Computed values

diamond cubic Si, Cr-C pair (Cr_i–C_Si), charge 0, Cs symmetry, local vibrational mode: the 2nd highest of 2 found about its light atoms | HSE06 at r2SCAN's lattice (remark: further local modes may be missing) | harmonic wavenumber for a supercell of 64 lattice sites with single-k-point sampling 664 cm-1
alpha-cristobalite SiO2 (101) surface carrying 4.9 × 10¹⁴ single silanols/cm², gain peak (mostly the antisymmetric Si-O stretch of O bonded to two Si) in the infrared difference spectrum (after less before, reacting groups only, field normal to the surface, 20 cm-1 line width) of the step O-H* + SiMe2(NMe2)2 → O-SiMe2(NMe2)* + HNMe2, 1.6 nm² per periodic cell | r2SCAN+rVV10 (remark: such values missed their lab check in r2SCAN+rVV10; the product may have lower forms) | harmonic frequency 1108 cm-1